- Ba5YO6 (C2/m): r2SCAN+rVV10 density 6.25 g/cm³, energy above competing phases 20 meV/atom, cohesive energy 5.65 eV/atom, states at Fermi level 0.16 per eV per atom
- ZnTa2N4 (#227), (310) facet: r2SCAN meta-GGA surface energy 1.76 J/m2
- Sr7Mg5Si8O28 (#1), ion: Cu, by: interstitial, directions: 1: MS2 (on a learned potential's structures, which DFT didn't relax again where its forces were small, with any size correction from that potential's own relaxations) migration barrier for interstitial Cu along the easiest path 2.16 eV
- NaSr4SiS4 (#111), (100) facet: r2SCAN meta-GGA surface energy 0.39 J/m2
- disilver sulfide (Ag2S) (#63), element: Ag, temperature: 600, vacancies: 0: PET-MAD corrected by r2SCAN, by classical dynamics log tracer diffusion coefficient of Ag (or its upper limit) at 600 K in the perfect crystal -4.76 log₁₀ of cm²/s, log10 of Ag's ionic conductivity (or its upper limit) at 600 K in the perfect crystal, in dynamics under a potential corrected by DFT 0.49 S/cm
- CeHf7O16 (#2): r2SCAN meta-GGA net magnetic moment 0.00 μB/atom
- barium hexafluoroiridate(IV) (BaIrF6) (#148): HSE06 hybrid DFT calculated least direct gap 2.18 eV, density 6.14 g/cm³, energy above competing phases -99 meV/atom
- CoPtP (#62), (210) facet, spin polarization neglected: r2SCAN meta-GGA work function 5.15 eV